Calculated properties

r²SCAN+rVV10 with HSE06 band edges run on cubic VH₂(111)/cubic BaTe(100) interface (remark: this method failed a lab check: a barrier's change between two metals on one substrate) finished: electron barrier = 0.883 eV, hole barrier = 1.16 eV
r²SCAN+rVV10 with HSE06 band edges run on tetragonal Pt₃Ge(101)/trigonal BaSb₂O₆(112̄0) interface (remark: this method failed a lab check: a barrier's change between two metals on one substrate) finished: electron barrier = 1.78 eV, hole barrier = 3.08 eV
r²SCAN+rVV10 run on interface between Ti(0001) and Hf-terminated SrHfO₃(010) finished: spacing = 1.32 Å
r²SCAN+rVV10 run on I4/mmm In(001) on P-3m1 La2O2S(01-11) finished: shortest distance across = 2.30 Å, interface dipole = 0.982 eV
r²SCAN+rVV10 run on cubic Na₂S(110) deposited on cubic GaP(110), coincidence cell 2 finished: work of separation = 0.625 J/m², shortest distance across = 2.37 Å, interface dipole = -1.84 eV
r²SCAN+rVV10 run on hexagonal CaIn₂P₂(0001) deposited on cubic Si(111), coincidence cell 3 finished: work of separation = 2.59 J/m², shortest distance across = 2.58 Å, interface dipole = -0.0604 eV
r2SCAN run on Re₃TaB₂ (Fmm2, no. 42) finished: volume = 12 Å³/atom
r²SCAN+rVV10 with HSE06 band edges run on vertical SnSe₂/WSi₂N₄ heterostructure of monolayers (remark: unreliable, as it has next to no gap) finished: electron barrier from the lower sheet into the upper = -2.07 eV
r²SCAN+rVV10 with HSE06 band edges run on Pnma SrHfO3(010) on P-4m2 AlInAs2(001) [zincblende (100)] finished: valence offset (film less substrate) = -2.33 eV, conduction offset (film less substrate) = 2.01 eV
r²SCAN+rVV10 with HSE06 band edges run on B2 HoRh(110)/cubic SrTe(100) interface, coincidence cell 2 (remark: this method failed a lab check: a barrier's change between two metals on one substrate; 4f levels left out) finished: electron barrier = 0.145 eV, hole barrier = 2.05 eV
r²SCAN+rVV10 run on bcc Mo(100) deposited on cubic TaC(100) finished: work of separation = 5.77 J/m², shortest distance across = 2.08 Å, contact potential = 0.251 eV
r2SCAN run on HgCd2ZnS4 (Pmn21), (110) surface finished: surface energy = 0.4 J/m2
r2SCAN run on Cu₂Ti₂Sc₂O (I4/mmm, no. 139) finished: net moment = 0.0 μB/atom
r²SCAN+rVV10 with HSE06 band edges run on c-BN(110)/rhombohedral B(112̄0) heterointerface finished: valence offset (film less substrate) = -4.91 eV, conduction offset (film less substrate) = -1.17 eV
r²SCAN+rVV10 run on rock-salt MgO(100) deposited on stannite Cu₂CdGeTe₄(001) finished: work of separation = 0.413 J/m², shortest distance across = 2.04 Å, interface dipole = -0.800 eV
r²SCAN+rVV10 run on hexagonal AlN(0001)A deposited on trigonal CaMg₂N₂(0001) finished: work of separation = 2.31 J/m², shortest distance across = 1.95 Å, interface dipole = 0.267 eV